According to r2SCAN, the (010) surface of GeSb3O6 (P21) has a surface energy of 0.20 J/m². According to r2SCAN+rVV10, the (010) surface of PtAg2H2 (Cmcm) has a surface energy of 0.24 J/m².